amorphous silicon oxycarbide with 9% C and no H (modelled as Si42C10O64), one NO molecule, at one cell's lowest site, centred 3.12 Å from the nearest atom of the undisturbed glass, closest contact N to O 2.96 Å; r²SCAN on r²SCAN+rVV10 geometries (remark: not checked against measurements; the glass is a bond-switching model; the search can miss sites where the gas takes an electron or reacts); solution energy (from the free gas, negative if bound): -0.13 eV
Ta2N (space group P-31m), interstitial Ti; r2SCAN (remark: not checked against measurements; a lower, disordered structure isn't counted); solution energy (against bulk Ti): 6.94 eV
excess Zn atom in non-crystalline Al2SiO5, net charge 0, mean of per-cell minimum-energy sites; r2SCAN (remark: not checked against measurements; a learned potential made the glass); solution energy (against bulk Zn): 1.66 eV; solution energy (against a free Zn atom): 0.18 eV
porous low-k organosilicate glass (SiCOH) with two methyl groups per three Si atoms (simulated as Si27C18O45H54), one triplet O2 molecule, lowest-energy interstitial site of one cell, centre 2.64 Å from the nearest pristine host atom, shortest contact with the host O···H 2.70 Å; PBE0-D3(BJ) on r²SCAN+rVV10 geometries (remark: not checked against measurements; the glass is a bond-switching model; the search can miss sites where the gas takes an electron or reacts); solution energy (from the free gas, negative if bound): -0.16 eV
hafnium nitride (space group Fm-3m, #225), one F atom captured by the Hf monovacancy, relative to the vacancy-free host, F adjacent to 3 Hf and 4 N, HF as F source and H2 as by-product, pure Hf as reservoir for the removed Hf; r2SCAN (remark: not checked against measurements); solution energy (without zero-point energy): 2.64 eV; solution energy (with zero-point energy): 2.60 eV
non-crystalline AlN, one H2 molecule, lowest-energy interstitial site of one cell, centre 2.04 Å from the nearest pristine host atom, shortest contact with the host H···N 2.19 Å; PBE0-D3(BJ) on r²SCAN+rVV10 geometries (remark: not checked against measurements; a learned potential made the glass; bonds of the glass change; for the intact gas, which may also react with the glass); solution energy (from the free gas, negative if bound): 0.14 eV
titanium carbide (space group Fm-3m, #225), Co incorporated on the C sublattice (Co_C); RPBE on r²SCAN geometries (remark: not checked against measurements); solution energy (against bulk Co and diamond): 3.80 eV
excess K atom in non-crystalline In2O3, defect charge +1, E_F at mid-gap, mean over cells (lowest-energy site in each); DD-PBE0 on r²SCAN geometries (remark: not checked against measurements; a learned potential made the glass); solution energy (against a free K atom): -2.40 eV
glassy phosphosilicate network of composition Si32P4O74 with 0.125 P atoms per Si, one HF molecule, lowest-energy interstitial site of one cell, centre 2.35 Å from the nearest pristine host atom, shortest contact with the host H···O 1.47 Å; rev-vdW-DF2 on r²SCAN+rVV10 geometries (remark: not checked against measurements; the glass is a bond-switching model); solution energy (from the free gas, negative if bound): -0.68 eV
TaSi2 (space group P6222), Ge on Ta's site; PBEsol on r²SCAN geometries (remark: not checked against measurements); solution energy (against bulk Ge and bulk Ta): 4.59 eV
added magnesium atom in amorphous SiO2 of normal density made by bond switching, defect charge +1, E_F at mid-gap, mean over cells (lowest-energy site in each); PBEsol on r²SCAN geometries (remark: not checked against measurements; the glass is a bond-switching model); solution energy (against bulk Mg): 0.70 eV; solution energy (against a free Mg atom): -1.01 eV
Si28B6P4O75 model of BPSG with three B and two P for every 14 Si, one CO molecule, lowest-energy interstitial site of one cell, centre 2.86 Å from the nearest pristine host atom, shortest contact with the host C···O 2.87 Å; r²SCAN on r²SCAN+rVV10 geometries (remark: not checked against measurements; the glass is a bond-switching model); solution energy (from the free gas, negative if bound): -0.01 eV